Computed values

Crystal & Space group & System & Functional & Remark & Result \\
\hline
Ca3CuIn3Si2 & P-62m & - & DFT-PBEsol & without LO-TO splitting & top zone-centre optical mode 262 cm^-1 \\
TiNb2N3 & P-6m2 & (11-20) slab, 4.4 Å slab & DFT-PBEsol & - & mean density of states in a window of roughly ±0.2 eV centred on EF 0.748 states/eV per atom \\
VSiO3 & - & (001) film, thickness: approx. 10 Å, indexing: ordered cell, substitution: Se for outermost O & DFT-r2SCAN & - & net magnetization 0.50 Bohr magnetons per atom \\
CaSeO4 & Cmce & N_O (site 1 of 3), 1 in every 16 substituted & DFT-HSE06 & - & lattice parameter a 7.223 Å; b-axis length 14.61 Å; lattice constant c 6.447 Å; mean nearest-neighbor distance dNN of the dopant site 1.738 Å; change in average atomic volume 1.179 % \\
ZrTi3NbN5 & R3m & neutral Nb vacancy, 40-atom cell, from the pure elements & DFT-r2SCAN & - & defect formation enthalpy ΔHf 1.08 eV \\
TaO2I & Cmcm & sheet, 2 monolayers & HSE12s & - & computed energy band gap 1.54 eV \\
CaAu10Cu2 & P-1 & neutral Cu vacancy, 26-atom cell, from the pure elements & DFT-r2SCAN & - & defect formation enthalpy ΔHf 0.74 eV \\
scheelite-type YVO4 & I4_1/a & La_V, 1 in every 4 substituted & DFT-r2SCAN & - & net spin magnetic moment per cell 1.999 μB; largest atomic spin magnetic moment 0.554 μB \\